DFT results

Compound; Symmetry; System; Theory; Remark; Result
ScWCr4; F-43m, No. 216; neutral chromium vacancy (V_Cr), 24-atom cell, from the pure elements; PBEsol; -; energy of formation 3.14 eV
Cu2HgSiSe2Te2; Fmm2, No. 42; neutral mercury-on-silicon antisite defect (Hg_Si), 32-atom cell; r2SCAN; -; "mean outward relaxation of the nearest neighbours around the defect 0.256 angstrom; maximum displacement of a host atom from its unrelaxed position 0.396 angstrom"
Mg2Cd2S3Te; R3m, No. 160; (11-20) facet, 10.5 Å film; HSE06; -; electron affinity (EA) 3.67 eV
Sc3TiN4; Cmmm, No. 65; neutral nitrogen vacancy (V_N) (next to 4 Sc and 2 Ti), 32-atom cell; r2SCAN; -; "mean outward relaxation of the nearest neighbours around the defect 0.089 angstrom; maximum displacement of a host atom from its unrelaxed position 0.137 angstrom"
Zn3CdSTe3; R3m, No. 160; -; PBE0; doubtful: it includes the strain energy of another functional's geometry; ΔH_mix relative to Cd4STe3 (P-43m) and Zn4STe3 (P-43m) 10.21 meV atom⁻¹
CaAuZn3; C2/c, No. 15; neutral gold vacancy (V_Au), 30-atom cell; optB88-vdW; -; electronic density of states near the Fermi level (within about 0.4 eV) 0.452 states/eV per atom
CuAl2Se3I; Cm, No. 8; (010) facet, 3.9 Å film; r2SCAN; -; γ_surf 0.38 J m⁻²
InGa7Te2Se6; P3m1; -; rVV10; -; theoretical HOMO-LUMO energy gap ΔE_HL 0.000 eV
Rb4IrO4; C2/m, No. 12; (010) facet, 9.7 Å film; PBEsol; doubtful: two programs disagree under PBEsol; maximum atom-resolved spin moment 1.130 μB
Ta4VMo; -; (110) slab, about 9 Å thick, with Ti for the outermost V; TM; -; workfunction 4.80 eV
Ni2SnSb; P-6m2; (11-20) surface, 3.9 Å film; r²SCAN+rVV10; doubtful; electronic density of states near the Fermi level (within about 0.2 eV) 0.440 states/eV per atom
NaCd4As3; R-3m, No. 166; indium-on-cadmium substitution (In_Cd) (4-fold site), 1 in 16; PET-OMAD-S (machine-learned potential); -; ΔE_sub 0.12 eV